First-principles data

## N substituting for O at the 180° domain wall on (010) in ferroelectric orthorhombic (Pca2_1) HfO2, with the tetragonal pattern kept and the polar layers in register, at -1% biaxial strain across the polar axis, charge -1, defect at (0.25, 0.75, 0.25) of the non-polar parent's cell, 3-fold O site, one defect per 53 Å² of wall
r²SCAN+rVV10 results
shortest N bond length at the most stable site at the domain wall: 2.05 Å
Bader partial charge of the nitrogen atom at its most favorable site at the domain wall: -1.77 e
shortest bond distance around N in the more stable domain: 1.98 Å
QB(N), lower-energy domain: -1.70 e

## Sn-alloyed BaTiO3 perovskite with 2 Sn on the Ti sublattice per 8 formula units, one quasi-random cell, stress-free
DFT-PBEsol results
remark: not checked against measurements
excess energy over a mechanical mixture of 0.75 perovskite BaTiO3 and 0.25 perovskite BaSnO3: -3.4 meV per formula unit

## polar Pca2₁ Hf0.5Zr0.5O2 containing Ba on 3.12% of cation sites together with compensating O-site vacancies on 1.56% of O sites, stress-free, one quasi-random Zr16Hf15BaO63 cell, uniform polarization reversal with oxygen crossing the cation planes, through Pbcm
DFT (r2SCAN) results
remark: the same calculation in r2SCAN+rVV10 missed its lab check; real films switch at far lower fields
homogeneous-switching coercive field from the path's steepest slope, forward: 16.8 MV/cm
intrinsic Ec from the steepest slope of the path (backward): 17.7 MV/cm

## polar dissociation of an isolated HfFCl3 molecule to HfFCl2⁺ and Cl⁻ by electron impact
PBE0-D3(BJ)//ωB97X-D3(BJ) results
remark: not checked against measurements
Eth (thermochemical, 0 K): 9.53 eV

## bare (0001) face of ruthenium, reaction Ru(EtCp)(NC4H4) → Ru(EtCp)* + NC4H4* (Ru(EtCp)(NC4H4) = (ethylcyclopentadienyl)(pyrrolyl)ruthenium), 1.01 nm² cell
r²SCAN+rVV10 results
remark: this method missed its lab check on barriers; a higher saddle may lie on the way; crowded by its periodic images; the adsorbed molecule has a nearly broken bond
energy barrier with respect to the adsorbed state: 0.76 eV

## the gas-phase dissociative ionization e⁻ + TeH(tBu) → TeH + tBu⁺ + 2 e⁻
PBE0-D3(BJ)//ωB97X-D3(BJ) results
remark: not checked against measurements
Eth (thermochemical, 0 K): 8.64 eV

## Zn-doped m-ZrO2 (P21/c), 3.12 cat% Zn, with 1.56% compensating O vacancies, clamped to the polar phase's (001) plane at -2% biaxial strain, in its own lowest orientation, one quasi-random Zr31ZnO63 cell
DFT-PBEsol results
remark: not checked against measurements
mean strain-clamped static permittivity, electronic plus ionic: 19.5
zero-frequency out-of-plane permittivity, strain-clamped, with the long axis along the film normal and an in-plane twofold axis: 16.6
average high-frequency dielectric constant ε∞: 5.29
smallest principal component of the clamped static dielectric tensor: 16.4
intermediate principal component of the static permittivity tensor (clamped): 20.5
largest principal static relative permittivity ε^S: 21.6

## adsorbate-free Co (0001) facet, O atom (bonded to H and C) of intact adsorbed HCOOH, coverage 1.19 per nm²
PBEsol ΔSCF on r²SCAN+rVV10 geometries results
remark: not checked against measurements
XPS chemical shift of O 1s vs. O bonded to H and C in the free HCOOH molecule, corrected by adding the adsorbate-free surface's work function: -2.37 eV

## reaction H2O* + Cl* → HCl* + OH* on Ni-terminated δ-Ni2Si(100) (axes b < a < c)
RPBE//rev-vdW-DF2 results
remark: not checked against measurements
reaction energy with each species adsorbed separately: 0.83 eV

## pristine (-111) facet of monoclinic-phase HfO2, ordered monolayer of the phosphonic acid C11H25O4P (R-PO(OH)2 → RPO3H* + H*, R = 11-hydroxyundecyl, H* on a surface anion)
optB88-vdW on rev-vdW-DF2 geometries results
remark: not checked against measurements; a small difference, which magnifies errors; at one density or more, a proton has passed between the heads, so the equation gives their average form; at one density or more, protons moved, so the layer isn't quite the equation's product
ΔE_rxn per additional molecule for a coverage change from 2.29 to 4.58 nm⁻² (exothermic if negative): -3.3 eV

## a Si dangling bond (backed by two Si and one O) near the interface of HfO2/SiO2 on Si(001) (model 2), 0.5 Å into the Si from interface 1, the upper (001) face of Si against SiO2, total charge 0, reaction: Si• + H2 → Si-H + H
LC-ωPBE + transition-state theory with a kT/h prefactor results
remark: one path at one site in one model; the released atom ends up bonded, not free; the same calculation in HSE06 missed its lab check
log10 kf (kf in s⁻¹, ZPE-corrected) at 125 °C: -0.9
log10 kf (kf in s⁻¹, ZPE-corrected) at 400 °C: 5.0
log10(k_reverse [s⁻¹]) at 125 °C, incl. ZPE: -13.4
log10(k_reverse [s⁻¹]) at 400 °C, incl. ZPE: -2.4

## anatase-type TiO2 with Ti-site co-doping by 2 In and 1 W per 8 formula units, lowest arrangement found, stress-free, space group P1, the ideal anatase cell's axes a ≤ b, single domain at 0 K and fixed strain
r²SCAN+rVV10 with PBEsol's Born charges and ε∞ results
remark: this method missed its lab check; the cell is polar, so this may be a frozen ferroelectric's response
lowest principal static dielectric constant: 18.5
intermediate principal static relative permittivity: 43.8
maximum static dielectric eigenvalue ε_max: 88.2

## silicon, niobium interstitial, charge 0, spin 1/2, about C3v symmetry, nucleus: Si with 4 Si at 2.35 to 2.48 Å and 1 Nb at 2.74 Å, 2.74 Å from the atom with the most spin, mean of 3 alike
DD-PBE0 on HSE06 geometries results
remark: sensitive to the k-mesh
site spin magnetisation (Voronoi-cell integration): 0.069 electrons

## H⁻ production by DEA to gas-phase SnH(NH2) with Sn(NH2) as the neutral fragment
r²SCAN-D4//ωB97X-D3(BJ) results
remark: not checked against measurements
Eth (thermochemical, 0 K): 1.96 eV

## AcBbA BcCaB structure of bilayer α-In2Se3 with octahedral sides out and tetrahedral sides in, at +1% biaxial strain, sites lettered from the bottom, anions in capitals
optB86b-vdW results
remark: not checked against measurements; a layer's own planes slip at some shifts, so it may keep its form only by symmetry
ΔV (top vacuum − bottom vacuum): -6.2 mV
interlayer shear phonon frequency with the layers treated as rigid: 12.5 cm⁻¹
interlayer breathing mode frequency in the rigid-layer approximation: 21.5 cm⁻¹
ΔV (electrostatic potential averaged over atomic sites, top layer − bottom layer): -6.6 mV

## polar orthorhombic Hf0.5Zr0.5O2 with Ti substituting for 6.25% of the cations, stress-free, one quasi-random Hf15Zr15Ti2O64 cell, lowest unconstrained path found for polarization reversal in 32 formula units
HSE06 on r²SCAN+rVV10 geometries results
remark: not checked against measurements
switching barrier Eb: 45.5 meV per formula unit

## gaseous NiHBr, name: bromohydridonickel
ωB97M-V//ωB97X-D3(BJ) results
lowest-energy spin multiplicity: 3

## copper in Fm-3m, helium interstitial, most stable site, He next to 4 Cu
DFT (r2SCAN) results
lowest of the three local vibrational mode energies of He (host atoms fixed): 58 meV
second-lowest of the three local vibrational mode energies of He (host atoms fixed): 58 meV
highest vibrational mode energy ħω of He (host atoms fixed): 58 meV

## MoO2I2/t-MoSi2(112) (Si-terminated)
detailed balance with unit sticking on RPBE//rev-vdW-DF2 results
remark: the same calculation in rev-vdW-DF2 missed its lab check on binding energies; the surface itself rearranges; some starts fell apart, so it may be short-lived
log10(k_des/s⁻¹) at 200 °C: 4.0
log10(k_des/s⁻¹) at 300 °C: 6.5
log10(k_des/s⁻¹) at 400 °C: 8.2

## Si-terminated B20 CoSi(201) with a flat, clean surface, cut with its top layer 0.37 Å above the next (Si) layer, primitive surface cell
LAK + Boltzmann transport results
remark: the same calculation in r2SCAN missed its lab check on pure metals; leaves out conduction by topological surface states; a lower electronic state was found but not used
1 - p (0 for a specular surface): 0.284
(ρ_film − ρ0)·t/2 for a thick film with two identical surfaces, averaged over current directions: 67.10 μΩ cm nm
(ρ_film − ρ0)·t/2 for a thick film with two identical surfaces, j ∥ [010]: 40.24 μΩ cm nm
(ρ_film − ρ0)·t/2 for a thick film with two identical surfaces, j ∥ [10-2]: 94.11 μΩ cm nm
1 - p, unrelaxed (0 for a specular surface): 0.273
thickness-normalised excess resistivity Δρ·d for one surface of a thick film, 100% diffuse scattering: 236.25 μΩ cm nm

## gaseous TeBr3⁻, singlet, anion of: tellurium tribromide
ωB97X-D3(BJ) results
zero point energy (ZPE): 0.052 eV

## dissociation of aqueous [Hf(C6H5O7)(OH)(H2O)3] into H⁺ and [Hf(C6H5O7)(OH)2(H2O)2]⁻, ligand, in any protonation state: citrate
ωB97M-V/C-PCM//B3LYP-D4 with no outer waters and a literature proton hydration energy results
remark: the same calculation in ωB97M-V/SMD missed its lab check
ionisation constant pKa at 25 °C: -0.8

## gaseous InHI2, name: hydridodiiodoindium
CCSD(T)//ωB97X-D3(BJ) results
remark: not checked against measurements
vertical ionization potential: 9.44 eV
adiabatic IP: 9.13 eV
AEA: 1.84 eV

## polar Pca2₁ ZrO2 containing Cd on 9.38% of cation sites together with compensating O-site vacancies on 4.69% of O sites, stress-free, one quasi-random Zr29Cd3O61 cell
hybrid DFT (HSE06) results
remark: the polar phase is strongly distorted; linear only in small fields
mean strain-clamped static permittivity, electronic plus ionic: 29.6
static dielectric constant for E ∥ a (long axis), clamped cell: 24.3
b-axis static k value at fixed strain: 27.2
static dielectric constant along the polar c axis at fixed strain: 37.3

## wz-GaN, (0001) film at +3% biaxial strain, single domain
DFT (r2SCAN) results
remark: not checked against measurements
piezoelectric tensor element e33: 1.08 C/m2
piezoelectric tensor element e31: -0.12 C/m2
piezoelectric tensor element e15: -0.12 C/m2
e31,f: -0.38 C/m2

## bare (0001) surface of α-Al2O3, Mo atom (in Cl4Mo; bonded to 4 Cl, and to 3 O of the surface) of the adsorbed product of the step MoCl5 → MoCl4* + Cl*, coverage 0.73 per nm²
PBEsol ΔSCF on r²SCAN+rVV10 geometries results
remark: its lab check passed, but had no case like this; its calibration, in a metal, may not carry over; the product may have lower forms; less sure, as electrons probably drifted into a level that the hole pulls down; about the mean of a spin-split line; functionals disagree widely; less sure for a transition metal in a compound
Mo 3d5/2 binding energy (referenced to the vacuum level of the adsorbate-free surface, calibrated to one measured line): 236.38 eV

## Pmmn Cu3Al(100) with 16.3 O atoms per nm², deposited at random and annealed, mean of 2 samples, 92 Å² surface cell, with the a axis shorter than b
DFT (r2SCAN) results
mean Al-O nearest-neighbour distance for bonds between added atoms and the substrate: 1.79 Å
mean Cu-O nearest-neighbour distance for bonds between added atoms and the substrate: 1.95 Å

## polar Pca2₁ ZrO2 containing La on 6.25% of cation sites together with compensating O-site vacancies on 1.56% of O sites, (001) film at 0% biaxial strain, one quasi-random Zr30La2O63 cell, single domain, axis 1 the long one and 3 along the polarization as counted from fluorite
DFT (r2SCAN) results
remark: not checked against measurements
piezoelectric tensor element e33: -1.48 C/m2
piezoelectric tensor element e31: -1.91 C/m2
piezoelectric tensor element e32: -1.89 C/m2
piezoelectric tensor element e15: -0.38 C/m2
piezoelectric tensor element e24: 0.67 C/m2

## H-transfer step from adsorbed BHF to the Mo(321) surface, BHF* → BF* + H*
RPBE//rev-vdW-DF2 results
activation energy from the adsorbed reactant: 0.09 eV

## NH3(ads) on clean Au(111), coverage 0.86 per nm², intact
r²SCAN+rVV10 results
remark: the real surface's reconstruction is left out
Bader charge on the adsorbate (net, positive for electron loss): 0.17 e
change in work function on adsorption (ΔΦ): -0.86 eV

## hydroxylated monoclinic ZrO2(-111), with 4.5 bridging OH per nm², reaction O-H* + O-Hf(NEtMe)3* → (O)2Hf(NEtMe)2* + HNEtMe (later ligand exchange; following O-H* + Hf(NEtMe)4 → O-Hf(NEtMe)3* + HNEtMe; the grafted Hf is bonded to two O of the surface), 1.33 nm² cell
HSE06-D3(BJ)//r²SCAN+rVV10 results
remark: r2SCAN+rVV10 missed its lab check on barriers
activation barrier: 1.22 eV
activation energy of the reverse reaction starting from the adsorbed products: 0.28 eV

## Ir(CO)3 adsorbed on Si-terminated IrSi(011) (axes b < a < c)
r²SCAN+rVV10//rev-vdW-DF2 results
remark: the same calculation in rev-vdW-DF2 missed its lab check
energy of formation from Ir(s), CH4(g), H2O(g) and H2(g): 4.24 eV